First-principles data

DFT (PBEsol) gives ordered Cd0.25Zn0.75Te (#156) (-2.4% equibiaxial strain in (0001)) an electron effective mass m* of 0.08 m_0.

GLLB-SC predicts that tetragonal germanium(IV) oxide (-1.6% [100] uniaxial strain) has an electron effective mass m* of 0.26 m_0.

LAK gives Sc2GaN3 (#164) (+2.4% equibiaxial strain in (0001)) an electron effective mass m* of 0.47 m_0.

DFT (PBEsol) predicts that Ba3ZrTi2O9 (#25) (-1% [001] uniaxial strain) has an electron effective mass m* of 0.71 m_0.